First-principles data

r²SCAN run on CoMnPRh (P4/nmm) finished: formation energy from the elements = -0.38 eV atom⁻¹